Q: What does B3LYP-D4/C-PCM give for the aqueous cleavage of the Ge-Ge bond of GeH2(GeH3)-GeH3 (a cluster model of germanium) by water (6 further explicit waters, in pure water, direct path with no adduct) (remark: this method missed its lab check; rough, as its top isn't a saddle; ωB97M-V's barriers for Ge and SiGe are far above those from measured etch rates)?
A: The G(top) − G(bottom) at 25 °C for the two points that set the ωB97M-V barrier is 167.9 kJ/mol.

Q: What does r2SCAN molecular dynamics give for the recoil ejection of GeCl from the surface of Ge(100)-(2×1), with one Cl on each dimer atom (kick 50° from the outward normal at a random open azimuth to the group GeCl as a whole, which has 3 Ge-Ge bonds to the surface and whose Ge lies 2.03 Å below the highest atom, 1.28 nm² cell at 0 K, one trajectory after a recoil of 10.4 eV)?
A: The restoring force on the GeCl group at t = 19.91 fs is 1.72 eV/Å, the restoring force on the GeCl group at t = 40.08 fs is 0.68 eV/Å, the restoring force on the GeCl group at t = 61.48 fs is -0.17 eV/Å, the restoring force on the GeCl group at t = 84.84 fs is -0.09 eV/Å, the restoring force on the GeCl group at t = 106.15 fs is 0.19 eV/Å and the restoring force on the GeCl group at t = 126.77 fs is 0.40 eV/Å.

Task: estimate the rev-vdW-DF2 result for the band of the Si-O stretch of OH bonded to Si (mixed with the motion of the slab's own bonds; 2 modes per cell) at the reacting site before the step O-HfBr3* + NH3 → O-HfBr2(NH2)* + HBr (earlier: HfBr4 binds at O-H and loses Br as HBr) on α-cristobalite SiO2(101) with 4.9 single silanols per nm² (1.6 nm² cell) (remark: such values missed their lab check in r2SCAN+rVV10).
Answer: ω_harm (intensity-weighted mean) 952 cm⁻¹

Q: What does r2SCAN+rVV10 give for the etch step (*N)3SiF + H(g) → (*N)2SiF• + *NH (H• breaking the Si-N back bond, from the N side) on a-Si3N4 slab carrying 4.3 F and 4.3 NH per nm² of surface (at a site with one Si that starts bonded to F at 1.58, N at 1.73, N at 1.77 and N at 1.80 Å, whose 1.73 Å bond breaks, 1.16 nm² cell) (remark: its edge-sharing tetrahedra may be unusually reactive; one patch of a glass that a learned potential made; one site of one small amorphous model; other bonds change too; the surface is metastable, as it has a lower form)?
A: The ΔE_ZPE for forming the product from the separated reactants is 0.29 eV.

Task: estimate the HSE06 on r2SCAN+rVV10 geometries result for a 6-layer stack of BN in Ab Bc Ab Ca Bc Ca stacking (sites lettered from the bottom, anions in capitals) (remark: not checked against measurements).
Answer: average electrostatic potential at the atoms of layer 2 relative to those of layer 1 (layers numbered from the bottom) 130.7 mV, average electrostatic potential at the atoms of layer 3 relative to those of layer 2 (layers numbered from the bottom) -113.1 mV, average electrostatic potential at the atoms of layer 4 relative to those of layer 3 (layers numbered from the bottom) -118.5 mV, average electrostatic potential at the atoms of layer 5 relative to those of layer 4 (layers numbered from the bottom) -116.3 mV and average electrostatic potential at the atoms of layer 6 relative to those of layer 5 (layers numbered from the bottom) 87.3 mV

Q: What does ωB97M-V//ωB97X-D3(BJ) give for the reactant complex of the gas-phase ligand exchange MoH2(EtCp)2 + Zn(C2H5)2 → MoH(C2H5)(EtCp)2 + ZnH(C2H5) (singlet) (remark: not checked against measurements)?
A: The enthalpy relative to the separated reactants at 298 K is -52.0 kJ/mol.

Task: estimate the DFT-r2SCAN result for an O atom (bonded to 1 Ga and 3 Zn; to 1 Ga and 2 Zn without the defect; 3.58 Å from the defect) at an O vacancy holding one H (charge -1; as H on metal; the missing O was bonded to 2 Ga and 1 Zn; nearest metals Zn at 1.8 Å, Ga at 1.9 Å, Ga at 2.1 Å, Zn at 2.7 Å and Ga at 3.4 Å) in amorphous Ga-Zn-O with Ga:Zn = 1:2 (remark: such values missed their lab check; a learned potential made the glass; metals trap two of the electrons, and in HSE06 such forms are almost never as stable as charge +1).
Answer: ¹⁷O quadrupole coupling C_Q (eQV_zz/h) 3.46 MHz and EFG asymmetry parameter η 0.23

Task: estimate the LAK with a full core hole on r2SCAN geometries result for an O atom (neighbours Ga at 1.85 Å (which has 4 O), Ga at 1.99 Å (5 O), In at 2.23 Å (6 O), In at 2.47 Å (5 O); 3.33 Å from the defect) at an O vacancy (charge +2; the missing O was bonded to 2 Ga and 1 Zn; nearest metals Zn at 2.3 Å, Ga at 2.5 Å, Ga at 2.7 Å, In at 3.3 Å and Ga at 3.8 Å) in reduced-density amorphous InGaZnO4 (ρ = 5.24 g cm⁻³) (remark: such values missed their lab check; a learned potential made the glass; includes a lasting rearrangement of the glass).
Answer: O K-edge NEXAFS onset shift referenced to the same atom without the defect -0.45 eV and O K-edge NEXAFS centroid shift referenced to the same atom without the defect 0.34 eV

Q: What does DFT-PBEsol give for the band of the antisymmetric N-H stretch of NH2 bonded to two Ir (2 modes per cell) at the reacting site after the step N2H4 → NH2* + NH2* (N2H4 dissociates at its N-N bond) on pristine Ir(111) slab (1.0 nm² cell) (remark: such values missed their lab check in r2SCAN+rVV10; the product may have lower forms)?
A: The ω_harm (intensity-weighted mean) is 3424 cm⁻¹.

Task: estimate the r2SCAN on r2SCAN+rVV10 geometries result for an F atom (in F5W; bonded to W; F-W 1.83 Å; one of 2 alike) of the adsorbed product of the step WF6 → WF5* + F* on Ru(0001), with a quarter layer of O in hcp hollows (2×2) (coverage 0.99 per nm²) (remark: the product may have lower forms).
Answer: net Bader charge of the fluorine atom in the ground state -0.58 e, Bader atomic charge q(F) in the core-hole final state, hole charge counted 0.04 e, adsorbate's uptake of Bader electrons in response to core ionisation (overstates the charge transfer) 0.80 and spread of initial-state F 1s binding-energy shifts over like sites (maximum minus minimum) 0.06 eV

Task: estimate the r2SCAN on HSE06 geometries result for Sr on Zr's site next to Ta on Zr's site in monoclinic ZrO2 (P21/c) (charge -2, spin 1/2, about C1 symmetry, nucleus: Sr with 7 O at 2.29 to 2.48 Å, part of the defect, 3.36 Å from the atom with the most spin).
Answer: ⁸⁷Sr QCC (eQV_zz/h) 42.9 MHz and net spin within the atom's Voronoi cell 0.000 electrons

Q: What does r2SCAN with a full core hole give for an O atom (neighbours Ga at 1.81 Å (which has 4 O), In at 2.07 Å (4 O), In at 2.42 Å (6 O); 2.03 Å from the defect) at an O vacancy (charge +2; the missing O was bonded to 1 In and 2 Ga; nearest metals Ga at 2.0 Å, In at 2.4 Å, Ga at 3.0 Å, Ga at 3.1 Å and Ga at 3.2 Å) in a-InGaZnO (In:Ga:Zn = 1:2:1) (1 eV broadening, energy scale calibrated to ZnO's measured peak) (remark: not checked against measurements; a learned potential made the glass)?
A: The absolute height of the 1st of 4 peaks in the oxygen K-edge absorption spectrum is 1.11 Mb, the σ_abs at O K-edge peak 2 of 4 is 0.71 Mb, the O K-edge absorption cross section at the 3rd of 4 peaks is 0.71 Mb and the oxygen K-edge X-ray absorption cross section at peak 4 of 4 is 0.46 Mb.

Task: estimate the r2SCAN on HSE06 geometries result for a substitutional Y impurity at the Al site neighboring a substitutional Mg impurity at the Al site in α-aluminum(III) oxide (charge +2, spin 3/2, about C1 symmetry, nucleus: O with 3 Al at 1.87 to 2.02 Å, 4.75 Å from the atom with the most spin).
Answer: ¹⁷O nuclear quadrupole coupling e²Qq/h -9.33 MHz and net spin within the atom's Voronoi cell 0.567 electrons

Task: estimate the PBEsol on HSE06 geometries result for a substitutional Ti impurity at the Hf site neighboring a substitutional F impurity at the O site in monoclinic hafnium(IV) oxide (P2_1/c, #14) (charge 0, spin 1/2, on the O site with 3 Hf at a mean 2.08 Å, about C1 symmetry, nucleus: O with 1 Ti at 2.12 Å and 3 Hf at 2.12 to 2.22 Å, 2.12 Å from the atom with the most spin).
Answer: a_iso(¹⁷O) 3.02 MHz, electron–nuclear dipolar coupling constant T for ¹⁷O (A∥ = A_iso + 2T) -1.49 MHz, ¹⁷O nuclear quadrupole coupling e²Qq/h -0.98 MHz and net spin within the atom's Voronoi cell 0.011 electrons

Task: estimate the HSE06-D3(BJ)//r2SCAN+rVV10 result for the etch step (*C)3Si• + CCl4(g) → (*C)3SiCl + CCl3(g) (the dangling bond taking Cl from CCl4) on 4H-SiC(0001), with one H on each top Si atom (0.98 nm² cell) (remark: not checked against measurements; on the hexagonally stacked one of this polytype's two terraces).
Answer: overall reaction energy (isolated reactants to isolated products) -2.10 eV, ΔE (separated reactants → adsorbed products) -2.46 eV and E_des of the gaseous product 0.36 eV

Q: What does ωB97M-V/SMD//B3LYP-D4 give for the reaction of HCl with Cd(OH)(H2O)2–TeH (model compound for CdTe) that cleaves the Cd–Te linkage in aqueous solution (3 further explicit waters, etchant at 1 mol/L, its parts already together, a path on which the metal first binds the new group) (remark: this method missed its lab check; the metal has fewer neighbors than in many solids, so may react far more easily than its film; the metal may hold too few waters; ωB97M-V's barriers on metals are below measured ones)?
A: The ΔG‡ at 25 °C (maximum rise in G from the reactants or any prior minimum) is 57.0 kJ/mol and the log10 of the pseudo-first-order Eyring rate constant per bond in s⁻¹ at 25 °C and 1 mol/L preassociated etchant is 2.8.